1. CrBO4 [I-4], (100) surface, 4.6 Å film: HSE net spin moment 0.2 Bohr magnetons per atom
2. Cu3Ni2Pt(010) [Cm, #8], t_film = 6.5 Å: GGA-PBEsol net spin moment 0.1 Bohr magnetons per atom
3. Fe2CsSe3 [Cmcm, #63]: HSE net spin moment 0.8 Bohr magnetons per atom
4. KGdTe4 [P4/nbm], (100) surface, 13.5 Å film: HSE net spin moment 1.2 Bohr magnetons per atom
5. CrGdO3 [Pnma, #62]: GGA-PBEsol (remark: not the ground state) net spin moment 2.0 Bohr magnetons per atom
6. NiCo3Ir(11-20) [R3m, #160], t_film = 7.7 Å: DFT-LDA net spin moment 1.1 Bohr magnetons per atom
7. Ni3Pt2Fe2(100) [C2/m, #12], t_film = 4.1 Å: GGA-PBEsol net spin moment 1.3 Bohr magnetons per atom
8. Al3CuTi2 [P6_3/mmc, #194]: MS1 net spin moment 0.3 Bohr magnetons per atom
9. ZnMn2V [P4/mmm, #123]: EV93 (remark: doubtful) net spin moment 0.7 Bohr magnetons per atom
10. Pd4CoFe5 [Pmmm, #47]: GGA-PBEsol net spin moment 1.7 Bohr magnetons per atom
11. Al3ZnCo2(110) [P4/mmm, #123], t_film = 8.1 Å: HSEsol net spin moment 0.4 Bohr magnetons per atom
12. ZrRu2Si2, (100) film, about 8 Å thick (on the ordered crystal's own axes), with Ni for the outermost Ru: GGA-PBEsol net spin moment 0.0 Bohr magnetons per atom